Computed values

* the reaction cyclo[CH2CH2CH2CH2CHCH]* → cyclo[CH2CH2CH2CHCHCH]* + H* on Ir(111): harmonic transition-state theory on rev-vdW-DF2 (remark: this method missed its lab check on barriers) log10 of the forward rate constant in s⁻¹ (200 °C) 10.3, log10 of the forward rate constant in s⁻¹ (300 °C) 10.9, log10 of the forward rate constant in s⁻¹ (400 °C) 11.3, log10 of the backward rate constant in s⁻¹ (300 °C, per site at unit coverages) 4.8, log10 of the reaction probability per collision from the gas (300 °C) 0.0
* pair of neutral H and Ag atoms in vacuum, lowest potential curve found, separated-atom asymptote set to zero: scalar-relativistic ωB97M-V (remark: not checked against measurements) interaction energy (1.2 Å apart) -0.345 eV, interaction energy (1.3 Å apart) -1.431 eV
* clean Cu(111) surface, F atom (bonded to Mo; F-Mo 1.86 Å) of intact adsorbed MoF6, coverage 1.14 × 10¹⁴ cm⁻²: r²SCAN ΔSCF on r²SCAN+rVV10 geometries (remark: not checked against measurements) initial-state part of the F 1s shift (relative to F bonded to Mo in gaseous MoF6, after adding the adsorbate-free surface's work function) -2.18 eV
* O_S in free-standing monolayer GaS: r²SCAN+rVV10 (remark: a lower bound, as the guest's own compounds aren't counted; not checked against measurements) formation energy when neutral (Ga-rich, with O from O2 gas) -2.86 eV, formation energy when neutral (S-rich, with O from O2 gas) -1.39 eV
* the reaction AlH(CH3)Cl* → Al(CH3)Cl* + H* on Al/Ni-terminated NiAl(110): optB88-vdW//rev-vdW-DF2 (remark: the same calculation in rev-vdW-DF2 missed its lab check) activation barrier from the adsorbed reactant 0.10 eV, energy of the transition state relative to the gas-phase reactant -1.78 eV
* Si₂₇C₁₈O₄₅H₅₄ supercell representing low-k OSG (SiCOH) with 2 terminal methyls per 3 Si, one Xe atom, one amorphous cell, at the diffusion path's bottleneck, nearest atom 1.54 Å from its center in the gas-free matrix, minimum penetrant–matrix distance Xe–H 2.90 Å: rev-vdW-DF2 on r²SCAN+rVV10 geometries (remark: not checked against measurements; the glass is a bond-switching model) barrier to permeation (highest point of the easiest path through the glass, relative to the free gas) 0.92 eV, barrier to diffusion (highest point of the easiest path through the glass, relative to the lowest site) 0.91 eV
* TaNiP [Pnma], r2SCAN structure, axes b < a < c: r²SCAN + SOC product ρλ of resistivity and mean free path (constant mean free path, along a) 64.3 ×10⁻¹⁶ Ω m², product ρλ of resistivity and mean free path (constant mean free path, along b) 64.3 ×10⁻¹⁶ Ω m², product ρλ of resistivity and mean free path (constant mean free path, along c) 60.2 ×10⁻¹⁶ Ω m², product ρλ of resistivity and mean free path (constant mean free path, from the conductivity's mean over directions) 62.9 ×10⁻¹⁶ Ω m²
* the gas-phase reaction SnH2Br2 → SnH2Br + Br: a collision-limit estimate on r²SCAN-D4//PBE0-D3(BJ) (remark: not checked against measurements) log10 of an upper bound on the high-pressure rate constant in s⁻¹ (200 °C) -18.3, log10 of an upper bound on the high-pressure rate constant in s⁻¹ (300 °C) -12.1, log10 of an upper bound on the high-pressure rate constant in s⁻¹ (400 °C) -7.8
* gaseous FeF2(CO)2, name: dicarbonyldifluoroiron: binary-encounter-Bethe (BEB) theory on Hartree-Fock orbitals with an ωB97M-V threshold (remark: not checked against measurements; Hartree-Fock's electronic state may differ from DFT's) peak total electron-impact ionization cross section 9.52 Å², electron energy at the peak of the ionization cross section 116 eV
* Si2N2O [Cmc21], C on N's site next to C on N's site, charge +1, spin 1/2, about C1 symmetry, nucleus: Si with 1 O at 1.59 Å, 1 N at 1.70 Å and 2 C at 1.82 to 1.84 Å, 1.82 Å from the atom with the most spin: r²SCAN on HSE06 geometries (remark: this charge is never the stable one) net spin on the atom (in its Voronoi cell) 0.018 electrons
* the gas-phase ion-pair formation e⁻ + TeH(SH) → Te(SH)⁺ + H⁻ + e⁻: CCSD(T)//ωB97X-D3(BJ) (remark: not checked against measurements; a ground state's spin is unsure) thermochemical threshold energy at 0 K 10.37 eV
* Pb2ZrTiO6 [R3m], Mo on Pb's site, on the 3a site with 9 O neighbours at a mean 2.77 Å, in the growth that favours it most, with chemical potentials relative to the elements of -1.9 eV for Mo and 0 eV for Pb: r²SCAN with HSE06 band edges (remark: a lower state may be missing; not checked against measurements) formation energy with Fermi level at valence band top (charge -2) 10.17 eV, formation energy with Fermi level at valence band top (charge -3) 13.63 eV, formation energy with Fermi level at valence band top (charge -4) 17.10 eV, formation energy with Fermi level in mid gap 2.35 eV
* gaseous Si(NHMe)4: PBE0-D3(BJ) Si-N distance (centre to ligand) 1.717 Å, intrinsic atomic orbital charge on the central Si 1.51 e, Bader charge on the central Si 3.16 e
* a-In–Ga–Zn–O with cation ratio In:Ga:Zn = 2:1:1, 12 O atoms (those within 4 Å of the defect) at an O vacancy holding one H (charge +1; as H on metal; the missing O was bonded to 2 In, 1 Ga and 1 Zn; nearest metals In at 2.1 Å, Zn at 2.2 Å, In at 2.2 Å, Ga at 2.5 Å and Zn at 3.0 Å): DFT (r2SCAN) (remark: not checked against measurements; a learned potential made the glass; without the cell's charged background, about 0.2 eV higher per unit of positive charge) mean initial-state O 1s binding-energy shift (relative to the same atoms without the defect) 0.12 eV
* YNb6Sn6 [P6/mmm], r2SCAN structure: r²SCAN + SOC product ρλ of resistivity and mean free path (constant mean free path, along a) 46.0 ×10⁻¹⁶ Ω m², product ρλ of resistivity and mean free path (constant mean free path, along c) 68.4 ×10⁻¹⁶ Ω m², product ρλ of resistivity and mean free path (constant mean free path, from the conductivity's mean over directions) 51.6 ×10⁻¹⁶ Ω m²
* boron nitride [F4̄3m], tantalum interstitial (Taᵢ): DFT (r2SCAN) (remark: the guest may have taken a host atom's site; may be far off, from a poor partition) Bader charge of the Ta atom (defect charge +5) 2.59 e, Bader charge of the Ta atom (defect charge +4) 2.22 e
* pair of neutral B and Nb atoms in vacuum, lowest-energy electronic solution found: scalar-relativistic r²SCAN energy of the next electron configuration found above the lowest (0.15 Å apart) 0.56 eV, energy of the next electron configuration found above the lowest (0.3 Å apart) 0.05 eV, energy of the next electron configuration found above the lowest (0.35 Å apart) 0.86 eV, energy of the next electron configuration found above the lowest (0.4 Å apart) 0.87 eV, energy of the next electron configuration found above the lowest (0.45 Å apart) 0.83 eV, energy of the next electron configuration found above the lowest (0.5 Å apart) 0.79 eV
* aqueous [Si(C4H5O6)(OH)3], tetrahedral, singlet, ligand bound by 1 alcohol O, protonated at alcohol O and carboxyl O ×2; ligand, in any protonation state: L-tartrate: B3LYP-D4/C-PCM with no outer waters O-H bond length of the most positive H 0.977 Å, zero-point energy 387.1 kJ/mol, coordination number of Si 4
* gaseous WSCl, name: chlorosulfidotungsten: ωB97X-D3(BJ) Hirshfeld charge on the W atom 0.39 e, Hirshfeld charge on the S atom -0.21 e, Hirshfeld charge on the Cl atom -0.18 e, Hirshfeld spin population on the W atom 3.03, Hirshfeld spin population on the S atom -0.09, Hirshfeld spin population on the Cl atom 0.06
* SiCH₂CHCH₂ on the Si-terminated (111) surface of NiSi₂: RPBE//rev-vdW-DF2 (remark: the same calculation in rev-vdW-DF2 missed its lab check) formation energy (against CH4(g), SiH4(g) and H2(g)) 3.30 eV
* α-quartz SiO₂(0001) surface with a geminal silanol density of 9.7 nm⁻², ordered monolayer of the silanetriol C11H26O3Si (O-H* + R-Si(OH)3 → O-Si(OH)2R* + H2O, R = undecyl), 3.25 molecules/nm², 2 per cell: r²SCAN+rVV10 on rev-vdW-DF2 geometries (remark: not checked against measurements; the silanes aren't cross-linked; includes a rearrangement of the surface) reaction energy per molecule (from the uncoated surface and the gas, negative if favourable) -1.25 eV
* ZrCu₂Cd [Fm3̄m]: RPBE + Boltzmann transport with electron-phonon scattering (remark: the same calculation in r2SCAN missed its lab check on Hall coefficients for a constant mean free path) ordinary weak-field Hall coefficient at 295 K (negative if electron-like) 1.93 ×10⁻¹⁰ m³/C, phonon-limited Hall mobility at 295 K 11 cm²/(V s)
* an isolated pair of neutral Kr and Xe atoms, lowest electronic state found, classical scattering by the repulsive part of the potential, by centre-of-mass energy: scalar-relativistic Hartree-Fock (remark: the same calculation in r2SCAN missed its lab check on noble gases' repulsion below 80 eV) momentum-transfer cross section (at 100 eV) 6.17 Å², momentum-transfer cross section (at 300 eV) 3.57 Å², momentum-transfer cross section (at 1000 eV) 1.88 Å², momentum-transfer cross section (at 3000 eV) 0.977 Å²
* clean a-Al₂O₃ surface, MoOCl4 adsorbed, simulation cell cross-section 1.11 nm²: optB88-vdW//r²SCAN+rVV10 (remark: not checked against measurements; one patch of a glass that a learned potential made; the adsorbed molecule has a nearly broken bond) molecular adsorption energy (negative if bound) -2.25 eV
* amorphous In-Zn oxide (In:Zn = 1:1), In atom (bonded to 6 O; to 5 O without the defect; 3.20 Å from the defect) at interstitial H (charge -1; as H on metal; nearest metals Zn at 1.6 Å, In at 1.9 Å, Zn at 2.4 Å, Zn at 2.7 Å and In at 2.8 Å): DFT (r2SCAN) (remark: such values missed their lab check, which had only other elements; a learned potential made the glass; usually not the lowest form at this charge) quadrupole coupling C_Q of ¹¹⁵In -185 MHz, field-gradient asymmetry η 0.45
* an extra Tl atom in organosilicate glass (SiCOH) with two methyl groups to three Si, charge 0, mean over cells' lowest sites: DD-PBE0 on r²SCAN geometries (remark: not checked against measurements; the glass is a bond-switching model) solution energy (against a free Tl atom) 0.01 eV
* gas-phase reaction Sc(iPrCp)3 → Sc(iPrCp)2 + iPrCp: ωB97M(2)//PBE0-D3(BJ) (remark: not checked against measurements) bond dissociation enthalpy at 298 K 322.5 kJ/mol
* AgCl(100), reaction Ag* + NH3(g) → Ag(NH3)* at a top Ag atom (originally bonded to 4 Cl), 1.81 nm² cell: ωB97M-V//r²SCAN+rVV10 (remark: not checked against measurements; the whole slab distorted, so it may not be the real surface) reaction energy of the ligand's uptake -0.71 eV
* clean TiN(100), reaction BuCN → C5H8N* + H* (by C-H scission, on the surface's metal atoms; BuCN = pentanenitrile), 1.16 nm² surface unit cell, gas-phase pressure of 10 Pa: transition-state theory on r²SCAN+rVV10 (remark: this method missed its lab check on sticking probabilities) Arrhenius activation energy of the reaction from the adsorbed state (250 °C) 1.19 eV, log10 of the prefactor of the reaction from the adsorbed state in s⁻¹ (250 °C) 12.6, log10 of the rate constant of the reaction from the adsorbed state in s⁻¹ (250 °C) 1.1, log10 of the reverse rate constant in s⁻¹ (250 °C) 0.7, log10 of the reaction probability per collision (250 °C) -7.1
* wurtzite Al₀.₇₅Sc₀.₂₅N co-doped with Mg (4.17% of cation sites) and Hf (4.17% of cation sites), fully relaxed, single Al₃₂Sc₁₂Hf₂Mg₂N₄₈ SQS, single domain: DFT (r2SCAN) (remark: the same calculation in r2SCAN+rVV10 missed its lab check) piezoelectric constant d33 17.2 pm/V, piezoelectric constant d31 -6.3 pm/V, piezoelectric constant d15 -2.6 pm/V, piezoelectric constant d33,f of a clamped film (along c) 10.10 pm/V
* thermal ALD of CoSi on Co/Si-terminated CoSi(100) from Co(Me-amd)2, then SiH3CH3, doses: 10 Pa for 2 s then 100 Pa for 10 s, with 5 s purges, Me-amd: N,N'-dimethylacetamidinate: a mean-field microkinetic model on rev-vdW-DF2 (worse than guessing on published processes) (remark: this model missed its lab check; growth from the precursor alone may be false; the precursor already loosens a ligand as it lands; the model has no sink for the precursor's carbon, so any that stays limits growth; by-products leave only because the model's crowding weakens their binding; unlimited, CVD-like growth from an endless supply of gas, off the film's composition, with solid C favoured) net Co growth per cycle (100 °C) 2.6 atoms/nm², net Si growth per cycle (100 °C) 5.2 atoms/nm², net Co growth per cycle (300 °C) 17000 atoms/nm², net Si growth per cycle (300 °C) 34000 atoms/nm², net Co growth per cycle (400 °C) 72000 atoms/nm², net Si growth per cycle (400 °C) 140000 atoms/nm²
* diamond cubic elemental silicon, gold on a lattice site (Au_Si), charge +1, spin 1, about Cs symmetry, nucleus: Si with 4 Si at 2.34 to 2.36 Å, 3.88 Å from the atom with the most spin, mean of 2 alike: DD-PBE0 on HSE06 geometries (remark: the ground state is unsure) net spin on the atom (in its Voronoi cell) 0.037 electrons